Bi₇Ge₈NbTe₂₀ (No. 8) by r2SCAN+rVV10 (remark: the magnetic order is undecided) -> net magnetization 0.06 Bohr magnetons per atom
wolframite NbInO₄(010) surface by HSE06, as a correction to r2SCAN+rVV10 -> IP (HSE06) 7.95 eV, EA (HSE06) 3.11 eV
BiLaSrBaO₆ (No. 2) by HSE -> calculated VBM–CBM gap 3.51 eV
Cu2ZnGeTe2S2 (C2) by HSE -> calculated VBM–CBM gap 1.05 eV
hafnium sulfide (HfS) (No. 129) by r²SCAN -> mean atomic volume 17.5 Å3/atom
Sr₈P₅F (No. 1) by r2SCAN+rVV10 -> shear modulus of elasticity 21 GPa, elastic modulus (E) 53 GPa
YAg3Cl6 (R-3) by r²SCAN -> shear modulus of elasticity 8 GPa, elastic modulus (E) 22 GPa
Mn-Fe-Ga compound Mn₂Fe₃Ga₃ (No. 8), elements: metals by r²SCAN -> lowest antisite pair formation energy 0.02 eV
cubic SnBaO₃ (No. 221) by HSE06 (on a learned potential's structures, which DFT didn't relax again where its forces were small, with any size correction from that potential's own relaxations, and in HSE06's lattice) -> activation energy for oxygen migration in all three dimensions by the vacancy mechanism, calculated with HSE06 0.83 eV
Fe2Si3 (P-3m1) by r²SCAN -> net magnetization 0.00 Bohr magnetons per atom
spinel Al₂CdS₄(110) surface (No. 227) by r²SCAN (remark: may be polar) -> surface energy γ 0.66 J/m^2
scheelite-type BaWO4 (I41/a) by r²SCAN -> degree of elongation of the equilibrium particle shape 1, Wulff shape flatness 1.18, Wulff area ratio A_{hkl}/A_total for the dominant form 44 %, ⟨γ⟩_Wulff 0.52 J/m^2, 5 nm particle formation energy -2.805 eV atom⁻¹, particle sphericity from the Wulff construction 0.93